DFT results

With r²SCAN on HSE06 geometries, we obtain for interstitial Ni in 4H-SiC (P63mc) (4H polytype, charge +2, spin 1, about C3v symmetry, nucleus: C with 4 Si at 1.91 to 1.98 Å and 1 Ni at 2.09 Å, 2.09 Å from the atom with the most spin, mean of 3 alike) (remark: in a test radical the isotropic part was over 25% off the all-electron value) a ¹³C Fermi contact term a of 18.4 MHz and a dipolar ¹³C hyperfine coupling constant T (A∥ = a_iso + 2T) of 4.24 MHz.
With HSE06, we obtain for N on C's site next to a vacancy of C in C (Fd-3m) (charge -1, spin 1, about C3v symmetry, nucleus: C with 3 C at 1.49 to 1.50 Å, with the most spin, mean of 3 alike) a ¹³C Fermi contact term a of 137 MHz, a dipolar ¹³C hyperfine coupling constant T (A∥ = a_iso + 2T) of 27.8 MHz, a local spin population from Voronoi analysis of 0.522 electrons, a s-orbital spin population in the atom's PAW sphere of 0.047 electrons and a net p-electron spin within the atom's projector augmented-wave sphere of 0.306 electrons.